Simulation summary

Within DD-PBE0 on HSE06 geometries, the C_O-Li_Ga associate in monoclinic Ga₂O₃ (charge +1, spin 1/2, on the Ga site with 6 O at a mean 2.00 Å and the O site with 4 Ga at a mean 2.01 Å, about Cs symmetry, nucleus: Ga with 4 O at 1.82 to 1.90 Å, 2.94 Å from the atom with the most spin, mean of 2 alike) (remark: this charge is never the stable one; the isotropic part lacks core polarization) is found to have an isotropic ⁶⁹Ga hyperfine coupling a of 129 MHz and an axial ⁶⁹Ga hyperfine coupling b (A∥ = a + 2b) of 6.44 MHz. The In_Ga-Va_Ga associate in wurtzite GaN (space group P6₃mc, no. 186) (charge -2, spin 1/2, about Cs symmetry, nucleus: Ga with 4 N at 1.90 to 1.97 Å, 1.9 Å from the atom with the most spin, mean of 2 alike) was studied in DD-PBE0 on HSE06 geometries (remark: the isotropic part lacks core polarization), where its isotropic ⁶⁹Ga hyperfine coupling a equals -88.2 MHz and its axial ⁶⁹Ga hyperfine coupling b (A∥ = a + 2b) equals 0.83 MHz.